crystal, symmetry, theory, result
monoclinic ScNiO₃ (112), "P2₁/c, no. 14", DFT (r2SCAN), E_surf 1.43 J m⁻²
trigonal GaCo₃Sc₂, "P3̄m1, no. 164", DFT (r2SCAN), magnetic moment per atom 0.00 μB per atom